Formula & Symmetry & System & Theory & Remark & E_f [eV/atom] & expt. \\
\hline
rhodium zinc antimonide (Rh3Zn2Sb) & P-3m1, trigonal & - & RPA@r2SCAN & - & -0.51 & - \\
Nb3Ge2 & P4/mbm & - & r2SCAN-L & doubtful: it includes the strain energy of another functional's geometry & -0.42 & - \\
Fe3CoNi8 & Cmmm & - & GGA-PBEsol & - & -0.07 & - \\
Co-Ag-Cu-In compound Co2AgCu2In & P-6m2, hexagonal & - & optB88-vdW & doubtful: it includes the strain energy of another functional's geometry & 0.37 & - \\
B7N4P3 & I-4m2, tetragonal & - & HSE & - & -0.52 & - \\
platinum telluride (PtTe2) & Pnma, orthorhombic & - & SCAN & doubtful: it includes the strain energy of another functional's geometry & -0.47 & PtTe2 (P-3m1): formation enthalpy -14 kcal/mol, or -0.202 eV/atom (298 K) \\
TaNb2WTe8 & Imm2 & - & PET-OMAD-S (machine-learned potential) & doubtful: it includes the strain energy of another functional's geometry & -0.33 & - \\
Nb2CSe2 & R-3m & started as C2/m & optB88-vdW & - & -0.86 & - \\